Crystal	Space group	Case	Theory	Remark	Result
BaNi2Sn2O7	I4/mmm	-	PBEsol+DMFT	not the ground state	largest local d moment surviving at long times in the paramagnet 1.886 μB; largest instantaneous d-shell magnetic moment 1.916 μB
Nb2Co3Al	P63/mmc	(10-10) slab, 12.6 Å film	MACE-MPA-0 (machine-learned potential)	-	specific surface energy 2.5 J m-2
HfTi3N	Pmn21	neutral native Hf interstitial, 30-atom cell, from the pure elements	r²SCAN-L	doubtful: it includes the strain energy of another functional's geometry	energy of formation 3.6 eV
zircon-type neodymium chromate(V)	-	(110) slab, 5.1 Å film	hybrid DFT (HSE06)	-	maximum site-projected spin moment 2.833 μB
Al2Si2O7	-	(010)-oriented film, about 12 Å thick (on the ordered crystal's own axes), with Sc for the outermost Al	DFT (PBEsol)	-	computed minimum direct energy gap 3.873 eV
LiBaGaP2	C2/m	(100) slab, 5.4 Å film	r²SCAN+D3(BJ)-ATM	doubtful: it includes the strain energy of another functional's geometry	specific surface energy 1.1 J m-2
CrMo3C2N2	P3m1	(11-20) slab, 5.6 Å film	r²SCAN+rVV10	doubtful: it includes the strain energy of another functional's geometry	specific surface energy 3.2 J m-2
Ge2SeTe	R3m	-	MACE-MPA-0 (machine-learned potential)	-	cell volume per atom 26 Å³ per atom
PtCo2Ni2Al5	Cm	-	MACE-MPA-0 (machine-learned potential)	-	cell volume per atom 12 Å³ per atom
Ca2Pt2SiGe	P21	-	DFT (PBEsol)	-	density of states within about 0.4 eV of the Fermi energy 0.301 states/eV per atom; arithmetic mean of the Voigt and Reuss shear moduli 13.84 GPa; Young's modulus E in the Hill approximation 39.37 GPa; highest zone-center phonon frequency of the computed cell 424.9 cm⁻¹; ΔE_mix vs. P213 CaPtSi and P213 CaPtGe -3.349 meV atom⁻¹; Poisson's ratio (Voigt–Reuss–Hill average) 0.422
silicon diselenide (SiSe2)	P21/c	Be replacing Si (site 2 of 2), 1 in 8	r²SCAN+rVV10	-	unit cell dimension a 6.332 Å; lattice constant b 16.88 Å; unit cell dimension c 6.153 Å; average distance from the dopant site to its 4 nearest neighbors 2.334 Å; volume change per atom -0.685 %
ordered PdIn0.75Al0.25	R3	neutral Al vacancy, 32-atom cell	DFT (r2SCAN)	-	density of states within about 0.4 eV of the Fermi energy 0.364 states/eV per atom
CrRh5	Cmmm	(010) surface, 16.8 Å film	r²SCAN+rVV10	doubtful: it includes the strain energy of another functional's geometry	specific surface energy 2.9 J m-2
MnRuNiAl	F-43m	-	DFT-LDA	-	magnetization M 1.0 μ_B/atom
RbAgZnS2	Cmme	neutral Zn vacancy, 40-atom cell, from the pure elements	r²SCAN+D4	-	energy of formation 3.7 eV
ordered Mg0.75Zn0.25O	C2/m	Al replacing Mg (site 3 of 3), 1 in 12	DFT (r2SCAN)	-	computed largest energy gap near the Fermi level 3.043 eV; computed electronic gap between occupied and empty levels 0.000 eV
WMoPtAl9	P312	-	DFT (r2SCAN)	-	unit cell dimension a 4.917 Å; unit cell dimension c 8.641 Å
Nb6CN2	P312	F substituting for N (site 2 of 2), 1 in 6	DFT (PBEsol)	-	energy of substitution 2.1 eV
Zr4AsSe5	C2/m	-	DFT (r2SCAN)	-	density of states within about 0.4 eV of the Fermi energy 0.378 states/eV per atom
Ti10Si7	P-31m	neutral interstitial O atom, 34-atom cell, Si-rich	DFT (r2SCAN)	-	energy of formation -4.4 eV
Mg2Ir5B2Ge	P4/mbm	Ga replacing Ge, 1 in 4	hybrid DFT (HSE06)	-	density of states within about 0.4 eV of the Fermi energy 0.122 states/eV per atom
Ti3Pd3Ge2Si	P-62m	(10-10) surface, 11.3 Å film	DFT (r2SCAN)	-	density of states within about 0.2 eV of the Fermi energy 0.805 states/eV per atom
Hf3Ta4C7	Cm	-	rMS-RPBEl	-	density of states within about 0.4 eV of the Fermi energy 0.254 states/eV per atom
C11b Cr2Al	I4/mmm	Si substituting for Cr, 1 in 18	DFT (r2SCAN)	-	energy of substitution 0.1 eV
VSnS4	P21/c	neutral S-on-vanadium antisite, 24-atom cell, from the pure elements	hybrid DFT (HSE06)	doubtful: it includes the strain energy of another functional's geometry	energy of formation 5.6 eV
V2CrB6	P6/mmm	Ta replacing vanadium, 1 in 12	DFT (PBEsol)	-	energy of substitution 0.5 eV
Mg3Zn5Se4Te4	Pm	neutral Te vacancy (site 1 of 4), 32-atom cell	DD-RSH-CAM	-	computed largest energy gap near the Fermi level 2.240 eV; computed electronic gap between occupied and empty levels 2.240 eV
KInSe	Cmcm	(110) slab, 11.8 Å film	DFT (r2SCAN)	-	computed VBM–CBM gap 0.3 eV
Co3Si	P63/mmc	As replacing Si, 1 in 6	PET-OMat-S (machine-learned potential)	-	energy of substitution 1.2 eV
Y2AgAl8	P4/mmm	neutral Ag-on-Al antisite (site 3 of 3), 33-atom cell	mBEEF	-	density of states within about 0.4 eV of the Fermi energy 0.288 states/eV per atom
Mg2RhAu4	I4/mmm	neutral Rh-on-Au antisite, 28-atom cell, from the pure elements	SCAN+rVV10	doubtful: it includes the strain energy of another functional's geometry	energy of formation 1.1 eV
Sr2NiH5	I4mm	(100) surface, 10.3 Å film	DFT (PBEsol)	-	density of states within about 0.2 eV of the Fermi energy 0.323 states/eV per atom